Computed values

* amorphous SiO2 with 4.1 OH per nm², carrying the product of O-H* + MoCp2H2 → O-MoH(C5H5)2* + H2, H2 adsorbed, slab cell with a surface area of 1.45 nm²: ωB97M-V//r2SCAN+rVV10 (remark: not checked against measurements; one patch of a glass that a learned potential made; the precursor's own reaction is doubtful; the slab has a lower form) adsorption energy of the intact molecule, negative when bound -0.14 eV